## magnesium vanadium gallium oxide (MgVGaO4) (Imma, no. 74)
r2SCAN+D3(BJ) results
DOS spin polarization near E_F: 99.98 %
largest atomic spin magnetic moment: 1.629 μ_B